First-principles data

Within rev-vdW-DF2, SiH overlayer on Cu(111) (0.9 nm² cell) is found to have a work function at an adsorbate density of 8.9 nm⁻² of 4.63 eV, a mean Bader charge per adsorbate at 8.9 per nm² of 0.07 e, a work function at an adsorbate density of 11.1 nm⁻² of 4.65 eV, a mean Bader charge per adsorbate at 11.1 per nm² of 0.07 e, a work function at an adsorbate density of 13.3 nm⁻² of 4.53 eV and a mean Bader charge per adsorbate at 13.3 per nm² of 0.07 e.
layer of O adatoms on the (110) surface of CoSi2 with mixed Co-Si termination (1.21 nm² cell) was studied in rev-vdW-DF2 (remark: the surface itself rearranges; at best metastable in rev-vdW-DF2; may be far too high, as forms that rebuild the surface were set aside), where its work function at an adsorbate density of 17.3 nm⁻² equals 5.88 eV and its mean Bader charge per adsorbate at 17.3 per nm² equals -1.56 e.
A free-standing 1.73 nm thick (111) film of NiAl in Pm-3m (21 atomic layers, both faces Al-terminated) was studied in RPBE on rescaled r2SCAN geometries (remark: this method missed its lab check on elements' work functions), where its work function Φ equals 4.21 eV.
An unsupported Ø 0.58 nm nanowire with [110] axial orientation, made of tetragonal MoSi2 in I4/mmm, No. 139 (9 atoms per repeat, as Mo3Si6) was studied in DFT-r2SCAN (remark: this method missed its lab check on elements' work functions; partly reconstructed from the ideal cut; counted from a Fermi level inside its gap), where its work function Φ equals 4.74 eV.
Within r2SCAN+rVV10, S-adsorbed Mo(100) (θ = 5.1 S/nm², initially adsorbate-free surface) (0.79 nm² cell) (remark: r2SCAN+rVV10's magnetism here may be an artefact; this method missed its lab check on level shifts) is found to have a WF of 4.05 eV and a shift in work function (ΔΦ) caused by the surface modification of -0.10 eV.
Within rev-vdW-DF2, an adlayer of CO on Co(0001) (0.85 nm² cell) (remark: a forced packing, past saturation) is found to have a work function at an adsorbate density of 15.3 nm⁻² of 7.58 eV and a mean Bader charge per adsorbate at 15.3 per nm² of -0.28 e.
Within DFT-r2SCAN, a free-standing 0.7 nm thick (110) film of Ta in Im-3m (3 atomic layers, with 6.5 Cl atoms/nm² adsorbed in an ordered layer on the top face) (remark: this method missed its lab check on elements' work functions) is found to have a WF (avg. of top and bottom faces) of 4.49 eV.
one Au atom on free-standing graphene with a divacancy whose 4 rim atoms are each terminated by one H (where it lands, in a periodic sheet of 74 atoms) was studied in r2SCAN+rVV10, where its Φ (atom side) equals 4.49 eV.
Within r2SCAN+rVV10, a coherent epitaxial Ru layer on the clean θ-TaN(0001) surface with Ta as the outermost substrate layer (2 monolayers) (remark: the slab's magnetism may be an artefact) is found to have a WF of 4.55 eV, a minimum first-layer–substrate Ta distance of 2.79 Å, a Bader atomic charge averaged over the first layer of -0.33 e, an abs(ms) per atom in the topmost layer, Hirshfeld partitioning of 0.00 Bohr magnetons and a surface d-band center vs. EF, top layer of -1.36 eV.
an adlayer of NH2 on Hf/N-terminated HfN(100) (1.03 nm² cell) was studied in rev-vdW-DF2 (remark: lies above a mixture of thinner and denser layers in rev-vdW-DF2; the program warned about an electronic state), where its work function at an adsorbate density of 3.9 nm⁻² equals 2.73 eV, its mean Bader charge per adsorbate at 3.9 per nm² equals -0.64 e, its work function at an adsorbate density of 5.8 nm⁻² equals 2.73 eV and its mean Bader charge per adsorbate at 5.8 per nm² equals -0.63 e.
an adlayer of atomic Cl on Ni/Si-terminated NiSi(111) (1.16 nm² cell) was studied in rev-vdW-DF2 (remark: the surface itself rearranges; may be far too high, as forms that rebuild the surface were set aside), where its work function at an adsorbate density of 12.1 nm⁻² equals 5.85 eV and its mean Bader charge per adsorbate at 12.1 per nm² equals -0.64 e.
CH3C overlayer on Ru(10-11) (0.93 nm² cell) was studied in rev-vdW-DF2 (remark: a forced packing, past saturation), where its work function at an adsorbate density of 11.9 nm⁻² equals 3.31 eV and its mean Bader charge per adsorbate at 11.9 per nm² equals -0.43 e.
Within DFT-r2SCAN, a freestanding 0.44 nm (11-20) film of hexagonal TaN in P-6m2, No. 187 (3 atomic layers) (remark: this method missed its lab check on elements' work functions; magnetic here, unlike the bulk, perhaps spuriously) is found to have a work function Φ of 4.31 eV.
A freestanding 1.13 nm (110) film of cubic Al in Fm-3m, No. 225 (8 atomic layers) was studied in PBEsol on rescaled r2SCAN geometries (remark: this method missed its lab check on elements' work functions), where its work function Φ equals 4.17 eV.
Within rev-vdW-DF2, I-covered Mo3Si(110) surface with Si termination (atomic I adlayer) (1.35 nm² cell) (remark: lies above a mixture of thinner and denser layers in rev-vdW-DF2) is found to have a work function at an adsorbate density of 2.2 nm⁻² of 4.96 eV, a mean Bader charge per adsorbate at 2.2 per nm² of -0.35 e, a work function at an adsorbate density of 3.0 nm⁻² of 4.97 eV, a mean Bader charge per adsorbate at 3.0 per nm² of -0.35 e, a work function at an adsorbate density of 3.7 nm⁻² of 4.93 eV and a mean Bader charge per adsorbate at 3.7 per nm² of -0.34 e.
A freestanding 1.21 nm (100) film of tetragonal NbAs in I4_1md, No. 109 (7 atomic layers) was studied in RPBE on rescaled r2SCAN geometries (remark: this method missed its lab check on elements' work functions), where its work function Φ equals 4.38 eV.
Within rev-vdW-DF2, surface-bound CH3O on the mixed Co/Si-terminated (100) plane of CoSi (1.17 nm² cell) (remark: the surface itself rearranges; lies above a mixture of thinner and denser layers in rev-vdW-DF2) is found to have a work function at an adsorbate density of 7.7 nm⁻² of 3.36 eV and a mean Bader charge per adsorbate at 7.7 per nm² of -0.78 e.
A free-standing 0.8 nm thick (110) film of CoAl in Pm-3m (4 atomic layers, with 8.9 Cl atoms/nm² adsorbed in an ordered layer on the top face) was studied in r2SCAN on rescaled PBEsol geometries (remark: this method missed its lab check on elements' work functions), where its WF (avg. of top and bottom faces) equals 4.97 eV.
an adsorption layer of OH on the (021) facet of TiSi2 (C49 phase, silicon termination, cell edges a < c < b) (1.36 nm² cell) was studied in rev-vdW-DF2, where its work function at an adsorbate density of 5.9 nm⁻² equals 3.85 eV, its mean Bader charge per adsorbate at 5.9 per nm² equals -0.81 e, its work function at an adsorbate density of 7.4 nm⁻² equals 3.75 eV and its mean Bader charge per adsorbate at 7.4 per nm² equals -0.81 e.
A freestanding 1.48 nm (100) film of cubic TiN in Fm-3m, No. 225 (7 atomic layers) was studied in RPBE on rescaled r2SCAN geometries (remark: this method missed its lab check on elements' work functions), where its work function Φ equals 2.72 eV.
F/W(110) adlayer system with atomic F (1.14 nm² cell) was studied in rev-vdW-DF2, where its work function at an adsorbate density of 16.7 nm⁻² equals 6.24 eV, its mean Bader charge per adsorbate at 16.7 per nm² equals -0.64 e, its work function at an adsorbate density of 17.6 nm⁻² equals 6.36 eV, its mean Bader charge per adsorbate at 17.6 per nm² equals -0.64 e, its work function at an adsorbate density of 19.3 nm⁻² equals 6.80 eV and its mean Bader charge per adsorbate at 19.3 per nm² equals -0.62 e.
Within r2SCAN+rVV10, one Zn atom on suspended graphene with a tetravacancy of one C and its three nearest neighbours, mono-H-terminated at all 6 rim atoms (where it lands, in a periodic sheet of 74 atoms) is found to have a Φ (atom side) of 4.29 eV.
Within rev-vdW-DF2, single Na atom on freestanding 1H-TaS2 monolayer with an S divacancy formed by removing the top and bottom S atoms of one column (where it lands, in a periodic sheet of 46 atoms) is found to have a Φ (atom side) of 5.12 eV.
Within r2SCAN+rVV10, Pt grown pseudomorphically on Zr(0001) (3 monolayers) (remark: the slab's magnetism may be an artefact) is found to have a WF of 5.50 eV, a minimum first-layer–substrate Zr distance of 2.69 Å, an abs(ms) per atom in the topmost layer, Hirshfeld partitioning of 0.00 Bohr magnetons and a surface d-band center vs. EF, top layer of -2.03 eV.